Simulation summary

Formula  Space group  Case  Method  Result
NaCuGaBO₄  I4̄  -  DFT-HSE06  calculated band gap 2.41 eV
Ag₃Cd₂BiO₆  C2/m  (010)-plane biaxial strain: -1%  MACE-MPA-0 (machine-learned potential)  total energy per atom referenced to zero strain 1.694 meV atom⁻¹; ⟨σ∥⟩ (tension positive) -1.629 GPa
L21 TaNi₂Ga  -  -  DFT (LDA)  enthalpy of formation -0.39 eV atom⁻¹
Sn₂Si₃Ge₃  Cm  -  vdW-DF3-opt1  volume 24.3 Å3/atom